Computed values

## zinc-blende AsGa, O–B defect pair (O_{As}–B_{Ga}), charge +1, Cs symmetry, local vibrational mode: the 2nd highest of 4
r2SCAN results
remark: the structure may be metastable in r2SCAN
proportion of the vibrational mode's kinetic energy localised on the boron of the defect: 0.89
proportion of the vibrational mode's kinetic energy localised on the oxygen of the defect: 0.06
squared amplitude of the normalised mass-weighted eigenvector on one As atom at a distance of 2.15 Å from the defect B: 0.02
vibration angle of the defect's B atom from a ⟨110⟩ direction: 0 °

## reaction Ti(CH3CH(CH3)O)4(g) + (CH3)2NNH2(g) → TiN(s) + 3 CH3C(CH3)O(g) + CH3CH2CH3(g) + HN(CH3)2(g) + 1/2 H2(g) + H2O(g)
rev-vdW-DF2 results
remark: this method missed its lab check, putting depositions too far uphill
E_elec(products) − E_elec(reactants): 1.22 eV
Gibbs free energy of reaction at 200 °C and 1 bar partial pressure of each gas: -2.67 eV
Gibbs free energy of reaction at 300 °C and 1 bar partial pressure of each gas: -3.38 eV
Gibbs free energy of reaction at 400 °C and 1 bar partial pressure of each gas: -4.09 eV